According to r2SCAN+rVV10, the band of the Ge-Si stretch of SiH2 bonded to Cl and Ge (one mode per cell) at the reacting site after the step SiH2Cl2(g) → SiH2Cl* + Cl* (at neighbouring atoms of two dimers in one row (bare Ge and bare Ge)) on otherwise H-covered Si(001)-2×1 (2.4 nm² cell) (remark: the product may have lower forms) has a mean internuclear distance r of the bonds taking part in the stretch of 2.381 Å, a Cartesian force constant of the bonded pair projected onto the bond axis of 8.4 eV/Å² and a fraction of the band's vibrational character from the assigned motion of 75 %.
At the rev-vdW-DF2 level, the band of the antisymmetric Si-Cl stretch of Cl bonded to Si (mixed with the skeletal bend at Si bonded to three Cl and O; 2 modes per cell) at the reacting site after the step Hf-O-H* + SiCl4 → Hf-O-SiCl3* + HCl (earlier: HfCl4 binds at O-H and loses Cl as HCl, then H2O replaces the grafted group's Cl with OH, releasing HCl (three times)) on α-cristobalite SiO2(101) with 4.9 single silanols per nm² (1.6 nm² cell) (remark: the product may have lower forms) shows a mean internuclear distance r of the bonds taking part in the stretch of 2.046 Å.